| crystal | symmetry | case | theory | remark | energy of formation [eV/atom] |
|---|---|---|---|---|---|
| SbSe3Te | P2_1/m, monoclinic | - | r²SCAN | - | 0.0 |
| Zr2IClBr4 | Cm | Cm order with 33% unlike pairs | r²SCAN+D3(BJ) | - | -1.8 |
| AuBr6Se2 | P-1, triclinic | - | r²SCAN+D3(BJ) | - | -0.3 |
| Al5Cu3IrNi | Cm, monoclinic | - | OFR2 | doubtful: it includes the strain energy of another functional's geometry | -0.4 |
| CrIrMn2 | Fm-3m, cubic | - | PET-OMat-S (machine-learned potential) | - | -0.1 |
| AgCu2SbSe4 | I-42m, tetragonal | - | GGA-PBEsol | - | -0.1 |
| Al6Ni3PtRu2 | P4/mmm, tetragonal | - | r²SCAN | - | -0.8 |
| Au8TaV3 | Immm, orthorhombic | - | HSE | doubtful: it includes the strain energy of another functional's geometry | -0.1 |